Computed values

Formula  Symmetry  Theory  Result
Rb3Ce3PuS8  #166  r2SCAN+rVV10  Ce 5d PDOS at E_F (states/eV/Ce atom) 0.026; Ce 4f PDOS at E_F (states/eV/Ce atom) 3.81; Pu 6d PDOS at E_F (states/eV/Pu atom) 0.008; Pu 5f PDOS at E_F (states/eV/Pu atom) 3.48; S 3p PDOS at E_F (states/eV/S atom) 0.030
Au4GeBi  F-43m  DFT-r2SCAN  Au 5d PDOS at E_F (states/eV/Au atom) 0.078; Ge 4s PDOS at E_F (states/eV/Ge atom) 0.052; Ge 4p PDOS at E_F (states/eV/Ge atom) 0.64; Bi 6s PDOS at E_F (states/eV/Bi atom) 0.036; Bi 6p PDOS at E_F (states/eV/Bi atom) 0.62
Ta2Ni9Ir  P-1  DFT-r2SCAN  Ta 5d PDOS at E_F (states/eV/Ta atom) 0.47; Ni 3d PDOS at E_F (states/eV/Ni atom) 0.76; Ir 5d PDOS at E_F (states/eV/Ir atom) 0.92
ThSiS  I4/mmm  DFT-r2SCAN  Th 6d PDOS at E_F (states/eV/Th atom) 0.12; Th 5f PDOS at E_F (states/eV/Th atom) 0.11; Si 3p PDOS at E_F (states/eV/Si atom) 0.16; S 3p PDOS at E_F (states/eV/S atom) 0.020
FeNi3Pt2  #69  DFT-r2SCAN  Fe 3d PDOS at E_F (states/eV/Fe atom) 0.52; Ni 3d PDOS at E_F (states/eV/Ni atom) 1.13; Pt 5d PDOS at E_F (states/eV/Pt atom) 0.61
Ag6InGa5  C2/m  DFT-r2SCAN  Ag 4d PDOS at E_F (states/eV/Ag atom) 0.058; In 5s PDOS at E_F (states/eV/In atom) 0.10; In 5p PDOS at E_F (states/eV/In atom) 0.32; Ga 4s PDOS at E_F (states/eV/Ga atom) 0.11; Ga 4p PDOS at E_F (states/eV/Ga atom) 0.37
V2GaAl2  #15  DFT-r2SCAN  V 3d PDOS at E_F (states/eV/V atom) 0.77; Ga 4s PDOS at E_F (states/eV/Ga atom) 0.023; Ga 4p PDOS at E_F (states/eV/Ga atom) 0.15; Al 3p PDOS at E_F (states/eV/Al atom) 0.13
Pd8Cu2Al  #12  DFT-r2SCAN  Pd 4d PDOS at E_F (states/eV/Pd atom) 0.92; Cu 3d PDOS at E_F (states/eV/Cu atom) 0.24; Al 3p PDOS at E_F (states/eV/Al atom) 0.17
Y2AgIn3  #69  DFT-r2SCAN  Y 4d PDOS at E_F (states/eV/Y atom) 0.94; Ag 4d PDOS at E_F (states/eV/Ag atom) 0.077; In 5s PDOS at E_F (states/eV/In atom) 0.016; In 5p PDOS at E_F (states/eV/In atom) 0.30
HfZrBi  #62  DFT-r2SCAN  Hf 5d PDOS at E_F (states/eV/Hf atom) 0.76; Zr 4d PDOS at E_F (states/eV/Zr atom) 0.74; Bi 6s PDOS at E_F (states/eV/Bi atom) 0.010; Bi 6p PDOS at E_F (states/eV/Bi atom) 0.085
V3W  #123  DFT-r2SCAN  V 3d PDOS at E_F (states/eV/V atom) 1.26; W 5d PDOS at E_F (states/eV/W atom) 0.44
LaCu2In2  #12  DFT-r2SCAN  La 5d PDOS at E_F (states/eV/La atom) 0.89; La 4f PDOS at E_F (states/eV/La atom) 0.091; Cu 3d PDOS at E_F (states/eV/Cu atom) 0.089; In 5s PDOS at E_F (states/eV/In atom) 0.060; In 5p PDOS at E_F (states/eV/In atom) 0.52